Simulation summary

SCAN+rVV10 gives WCuRbO$_4$ (I$\bar{4}$) (ε$_{biax}$ = -3% in the (001) plane) a calculated band gap of 1.71 eV. r2SCAN meta-GGA gives SnGa$_5$Ba$_5$ (P$\bar{6}$m2) an atomic volume of 31.3 Å^3/atom. r2SCAN meta-GGA gives Co2MgSi (Fm-3m) an atomic volume of 11.2 Å^3/atom. PET-OMat-S (machine-learned potential) predicts that Ru6In5Sn (Cmmm) has a bulk modulus of 158 GPa. GW (G0W0 from r2SCAN) predicts that PbH$_4$ (C2/c) has a calculated band gap of 6.21 eV. DFT (PBEsol) gives VTaIn$_6$O$_8$ (Pmm2) (ε$_{biax}$ = +0.8% in the (001) plane) a strain energy per atom of 0.362 meV/atom and a direction-averaged in-plane stress σ$_{ip}$ (positive for tension) of 0.437 GPa. DFT (PBEsol) predicts that TlCuTe$_2$ (I$\bar{4}$2d) has a ΔH$_f$ of -0.09 eV per atom. In the lab, TlCuTe2 (phase not stated) shows a formation enthalpy of -72.6 kJ/mol (298 K, EMF). r2SCAN meta-GGA predicts that Ni$_2$CoFe (Pmmm) has a net magnetic moment μ of 1.52 Bohr magnetons per atom. DFT (PBEsol) gives BeGa2SiN4 (I-42m) a C$_{13}$ of 154.2 GPa, a C$_{33}$ of 324.8 GPa, a C$_{44}$ of 180.8 GPa, a Poisson's ratio (Hill) of 0.238, a v$_L$ (polycrystal) of 8.791 km/s and a shear sound speed (polycrystalline) of 5.158 km/s. HSE06 hybrid DFT gives Mo$_3$NbTi$_2$ (R$\bar{3}$m) a lowest Γ-point phonon frequency excluding acoustic modes (imaginary reported as negative) of 162.8 cm⁻¹. DFT (PBEsol) gives CuSc$_3$O (Cmcm) (external pressure of 6 GPa) a DOS near E$_F$ (about ±0.2 eV) of 0.843 states/eV per atom. r2SCAN meta-GGA gives Ga$_2$Al$_2$BaO$_7$ (P6$_3$/m) (external pressure of 1.5 GPa) an atomic volume of 12.1 Å^3/atom. r2SCAN meta-GGA gives In$_4$BAs$_3$Sb$_2$ (Cm) (ε$_{biax}$ = -1% in the (001) plane) a lattice parameter along the a axis of 13.99 Å, a b-axis lattice constant of 4.189 Å, a length of lattice vector c of 10.44 Å, a theoretical density of 5.761 g/cm³, an average nearest-neighbour interatomic distance of 2.463 Å and a minimum distance from Sb to its nearest neighbors of 2.297 Å. r2SCAN meta-GGA predicts that Ta2TiGe3C6 (P3m1) (on the lattice of Ta2TiSi3C6) has an average nearest-neighbour interatomic distance of 1.965 Å and a mean distance d$_{avg}$ of the 4 nearest atoms from the Ge site of 1.954 Å. SCC-DFTB (tight binding) predicts that Ag$_5$Si (Amm2) (uniaxial strain ε = +3% along [100]) has a DOS near E$_F$ (about ±0.2 eV) of 0.387 states/eV per atom, a strain energy per atom of 5.026 meV/atom and a uniaxial tensile stress (negative in compression) of 2.816 GPa. HSEsol predicts that Mn$_2$CoFe$_3$ (C2/m) (ε$_{biax}$ = -0.8% in the (001) plane) has a calculated band gap of 0.00 eV. DFT (PBEsol) predicts that InTi$_3$N$_2$ (P6$_3$/mmc) (external pressure of 16 GPa) has a DOS near E$_F$ (about ±0.4 eV) of 0.471 states/eV per atom. DFT (PBEsol) predicts that Mg2In2O5 (P63/mmc) has an electron effective mass of 0.24 m_0. MS-PBEl predicts that Ir$_2$PtCoGe$_2$Si$_6$ (Pm) (ε$_{biax}$ = -1% in the (001) plane) has a DOS near E$_F$ (about ±0.4 eV) of 0.281 states/eV per atom. r2SCAN+D3(BJ) predicts that Zn$_2$CuPdLa$_4$ (P$\bar{6}$m2) has an atomic volume of 25.7 Å^3/atom. DFT (PBEsol) predicts that AlAuSiSe$_4$ (I$\bar{4}$) has a directional harmonic mean hole mass ⟨1/m$_h$*⟩⁻¹ of 1.097 m_0, a G$_{VRH}$ of 22.89 GPa, a VRH-averaged elastic modulus E of 58.24 GPa, a C$_{11}$ of 60.83 GPa and a C$_{12}$ of 30.83 GPa. r2SCAN meta-GGA predicts that MnSc$_6$GeN (F$\bar{4}$3m) has a DOS near E$_F$ (about ±0.2 eV) of 0.875 states/eV per atom, a spin polarization P close to the Fermi level of -53.23 % and a highest spin moment of any atom of 3.867 μ_B. DFT (PBEsol) gives Cu$_2$PdTe$_6$ (P$\bar{3}$1m) (ε$_{biax}$ = +1% in the (0001) plane) an atomic volume of 23.3 Å^3/atom. r2SCAN meta-GGA predicts that Co$_4$Ni$_4$Si$_3$Ge (Pm) (in the unit cell of Pt$_4$Co$_4$Si$_3$Ge) has an average nearest-neighbour interatomic distance of 2.413 Å and a mean distance d$_{avg}$ of the 13 nearest atoms from the Ni site of 2.691 Å.